* reaction MoCp2* + O* → Mo(cyclo[CCHCHCHCH])(Cp)* + OH* on Mo(321): harmonic transition-state theory on RPBE//rev-vdW-DF2 (remark: the barrier may be far too high, as the path may not begin at the reactant's lowest pose) log10 of the forward rate constant in s⁻¹ at 200 °C, per site at unit coverages -4.6, log10 of the forward rate constant in s⁻¹ at 300 °C, per site at unit coverages -1.6, log10 of the forward rate constant in s⁻¹ at 400 °C, per site at unit coverages 0.5, log10 of the reverse reaction rate per site in s⁻¹ at unit coverages and 300 °C -4.8
* reaction Zn(Me-amd)* → Zn* + Me-amd* on Ru(0001), Me-amd: N,N'-dimethylacetamidinate: harmonic transition-state theory on optB88-vdW//rev-vdW-DF2 (remark: the same calculation in rev-vdW-DF2 missed its lab check on barriers) log₁₀ of the forward rate constant k_f (s⁻¹) at 200 °C 12.3, log₁₀ of the forward rate constant k_f (s⁻¹) at 300 °C 12.3, log₁₀ of the forward rate constant k_f (s⁻¹) at 400 °C 12.3, log10 of the reverse reaction rate per site in s⁻¹ at unit coverages and 300 °C 8.5